DFT results

cubic InRh7 (space group Fm-3m, #225) | PBEsol | Poisson's ratio ν_H in the Hill approximation 0.276 | longitudinal acoustic velocity (polycrystalline average) 6.004 km/s | isotropic aggregate V_S 3.342 km/s | Debye temperature from elastic constants 458.5 K
cubic AlSc3O (space group Pm-3m, #221) | PBEsol | Poisson's ratio ν_H in the Hill approximation 0.235 | longitudinal acoustic velocity (polycrystalline average) 7.543 km/s | isotropic aggregate V_S 4.439 km/s | Debye temperature from elastic constants 576.8 K
cubic Ni4PtZr (space group F-43m, #216) | N12 | Poisson's ratio ν_H in the Hill approximation 0.318 | longitudinal acoustic velocity (polycrystalline average) 5.342 km/s | isotropic aggregate V_S 2.758 km/s | Debye temperature from elastic constants 395.4 K
cubic Li3SbO4 (space group P-43n, #218) | PBEsol | Poisson's ratio ν_H in the Hill approximation 0.345 | longitudinal acoustic velocity (polycrystalline average) 4.756 km/s | isotropic aggregate V_S 2.311 km/s | Debye temperature from elastic constants 347.9 K
cubic Cu4InLi (space group F-43m, #216) | PBEsol | Poisson's ratio ν_H in the Hill approximation 0.341 | longitudinal acoustic velocity (polycrystalline average) 4.533 km/s | isotropic aggregate V_S 2.224 km/s | Debye temperature from elastic constants 311.1 K
tetragonal InAl2Fe2Mn (space group I4/mmm, #139) | PBEsol | Poisson's ratio ν_H in the Hill approximation 0.308 | longitudinal acoustic velocity (polycrystalline average) 5.415 km/s | isotropic aggregate V_S 2.853 km/s | Debye temperature from elastic constants 402.2 K
cubic Rh7V (space group Fm-3m, #225) | PBEsol | Poisson's ratio ν_H in the Hill approximation 0.246 | longitudinal acoustic velocity (polycrystalline average) 6.646 km/s | isotropic aggregate V_S 3.855 km/s | Debye temperature from elastic constants 536.6 K
rock-salt SrS (space group Fm-3m) | PET-OMAD-S (machine-learned potential) | Poisson's ratio ν_H in the Hill approximation 0.241 | longitudinal acoustic velocity (polycrystalline average) 5.023 km/s | isotropic aggregate V_S 2.934 km/s | Debye temperature from elastic constants 324.5 K